Computed values

r2SCAN+rVV10 gives amorphous gallium-antimony-tellurium-selenium (17 at.% Ga, 15 at.% Sb, 62 at.% Te and 6 at.% Se) (remark: a learned potential made the glass) a ρ of 5.587 g/cc, a Young's modulus of elasticity of 22.8 GPa, a mean coordination number of 2.82, an avg. bond length of 2.755 Å and a formation energy E_f of -0.133 eV per atom.
r2SCAN+rVV10 predicts that a-Ti₂₁.₅Hf₄.₆Ta₄.₆Zr₂O₆₇.₄ (remark: a learned potential made the glass) has a ρ of 5.536 g/cc, a Young's modulus of elasticity of 132 GPa, a cation coordination number (mean) of 5.89, an avg. bond length of 1.986 Å and a formation energy E_f of -3.35 eV per atom.
r2SCAN+rVV10 predicts that amorphous Si94Li6 oxide (remark: a learned potential made the glass) has a ρ of 2.230 g/cc, a Young's modulus of elasticity of 68.9 GPa, a cation coordination number (mean) of 3.99, an avg. bond length of 1.642 Å and a formation energy E_f of -2.95 eV per atom.
r2SCAN+rVV10 predicts that amorphous arsenic-tellurium-selenium (7 at.% As, 15 at.% Te and 78 at.% Se) (remark: a learned potential made the glass) has a ρ of 4.559 g/cc, a Young's modulus of elasticity of 13.9 GPa and a mean coordination number of 2.12.
r2SCAN+rVV10 predicts that amorphous Zn79In21 oxide (remark: a learned potential made the glass) has a ρ of 5.929 g/cc, a Young's modulus of elasticity of 93.8 GPa, a cation coordination number (mean) of 4.38, an avg. bond length of 2.025 Å and a formation energy E_f of -1.58 eV per atom.
a learned potential gives amorphous arsenic-antimony-selenium-sulfur (15 at.% As, 25 at.% Sb, 36 at.% Se and 24 at.% S) a ρ of 4.388 g/cc and a number density of 33.97 atoms/nm³.
r2SCAN+rVV10 predicts that a-Zr₂₁Hf₁₅.₂O₄₆.₆N₁₇.₂ (remark: a learned potential made the glass) has a ρ of 7.312 g/cc, a Young's modulus of elasticity of 153 GPa, a cation coordination number (mean) of 6.17, an avg. bond length of 2.142 Å and a formation energy E_f of -3.10 eV per atom.
r2SCAN+rVV10 gives amorphous antimony-tellurium (54 at.% Sb and 46 at.% Te) (remark: a learned potential made the glass) a ρ of 5.961 g/cc, a Young's modulus of elasticity of 23.6 GPa, a mean coordination number of 2.76, an avg. bond length of 2.906 Å and a formation energy E_f of 0.0311 eV per atom.
r2SCAN+rVV10 gives amorphous As34Ge19Te27Se20 (remark: a learned potential made the glass) a ρ of 4.904 g/cc, a Young's modulus of elasticity of 20.9 GPa, a mean coordination number of 2.73, an avg. bond length of 2.526 Å and a formation energy E_f of 0.0127 eV per atom.
a learned potential gives amorphous gallium-arsenic-selenium-sulfur (6 at.% Ga, 17 at.% As, 64.7 at.% Se and 12.3 at.% S) a ρ of 3.997 g/cc, a number density of 33.45 atoms/nm³ and a mean coordination number of 2.312.
r2SCAN+rVV10 predicts that a-Hf₂₃.₄Zr₁₁.₅O₅₆N₉.₁ (remark: a learned potential made the glass) has a ρ of 8.309 g/cc, a Young's modulus of elasticity of 158 GPa, a cation coordination number (mean) of 6.35, an avg. bond length of 2.128 Å and a formation energy E_f of -3.40 eV per atom.
r2SCAN+rVV10 gives a-Hf₂₁.₁Y₁₄Sr₃.₉O₄₈.₈N₁₂.₂ (remark: a learned potential made the glass) a ρ of 7.443 g/cc, a Young's modulus of elasticity of 124 GPa, a cation coordination number (mean) of 6.10, an avg. bond length of 2.239 Å and a formation energy E_f of -3.31 eV per atom.
r2SCAN+rVV10 gives amorphous arsenic-tellurium-sulfur (18 at.% As, 6 at.% Te and 76 at.% S) (remark: a learned potential made the glass) a ρ of 2.757 g/cc, a Young's modulus of elasticity of 11.3 GPa, a mean coordination number of 2.19, an avg. bond length of 2.220 Å and a formation energy E_f of 0.0416 eV per atom.
a learned potential gives amorphous germanium-tellurium-selenium (37 at.% Ge, 56.7 at.% Te and 6.3 at.% Se) a ρ of 5.238 g/cc, a number density of 30.27 atoms/nm³ and a mean coordination number of 2.859.
r2SCAN+rVV10 predicts that a-Si₂₆.₅Zn₁₀.₃O₆₃.₂ (remark: a learned potential made the glass) has a ρ of 2.830 g/cc, a Young's modulus of elasticity of 65.2 GPa, a cation coordination number (mean) of 3.99, an avg. bond length of 1.719 Å and a formation energy E_f of -2.65 eV per atom.
r2SCAN+rVV10 gives a-Zr₁₅.₂La₁₀.₄Si₈Hf₆.₄O₃₀N₃₀ (remark: a learned potential made the glass) a ρ of 6.100 g/cc, a Young's modulus of elasticity of 120 GPa, a cation coordination number (mean) of 5.71, an avg. bond length of 2.222 Å and a formation energy E_f of -2.54 eV per atom.
r2SCAN+rVV10 gives amorphous In53Sn27W20 oxide (remark: a learned potential made the glass) a ρ of 6.857 g/cc, a Young's modulus of elasticity of 102 GPa, a cation coordination number (mean) of 5.67, an avg. bond length of 2.071 Å and a formation energy E_f of -1.90 eV per atom.
r2SCAN+rVV10 predicts that amorphous As21Ge21Se30S28 (remark: a learned potential made the glass) has a ρ of 3.743 g/cc, a Young's modulus of elasticity of 18.2 GPa, a mean coordination number of 2.63, an avg. bond length of 2.344 Å and a formation energy E_f of -0.165 eV per atom.
r2SCAN+rVV10 gives amorphous Hf58Y28Zr14 oxide (remark: a learned potential made the glass) a ρ of 7.747 g/cc, a Young's modulus of elasticity of 136 GPa, a cation coordination number (mean) of 6.48, an avg. bond length of 2.172 Å and a formation energy E_f of -3.77 eV per atom.
r2SCAN meta-GGA gives amorphous Fe70P24Ta6 (remark: a learned potential made the glass) a ρ of 7.871 g/cc, a mean coordination number of 12.0, an avg. bond length of 2.579 Å and a formation energy E_f of -0.159 eV per atom.
r2SCAN+rVV10 predicts that a-Hf₂₆.₂Al₄.₁Ti₃.₇O₆₆ (remark: a learned potential made the glass) has a ρ of 8.297 g/cc, a Young's modulus of elasticity of 143 GPa, a cation coordination number (mean) of 6.09, an avg. bond length of 2.062 Å and a formation energy E_f of -3.63 eV per atom.
r2SCAN+rVV10 gives a-Zn₂₂.₂Ga₉.₄Si₈.₅In₂.₆O₅₇.₃ (remark: a learned potential made the glass) a ρ of 4.758 g/cc, a Young's modulus of elasticity of 89.7 GPa, a cation coordination number (mean) of 4.33, an avg. bond length of 1.912 Å and a formation energy E_f of -2.03 eV per atom.
r2SCAN+rVV10 gives a-Zr₂₂.₁Y₁₀.₅Si₂.₅O₆₄.₉ (remark: a learned potential made the glass) a ρ of 5.249 g/cc, a Young's modulus of elasticity of 126 GPa, a cation coordination number (mean) of 6.33, an avg. bond length of 2.168 Å and a formation energy E_f of -3.68 eV per atom.
r2SCAN+rVV10 gives amorphous Ge8P7Se54S31 (remark: a learned potential made the glass) a ρ of 3.401 g/cc, a Young's modulus of elasticity of 11.1 GPa, a mean coordination number of 2.23, an avg. bond length of 2.268 Å and a formation energy E_f of -0.0109 eV per atom.